At the HSE06 level, GeInN3Zn (space group P21) shows a calculated width of the largest electronic gap close to E_F of 2.129 eV and a calculated E_gap (HOMO-LUMO) of 2.129 eV.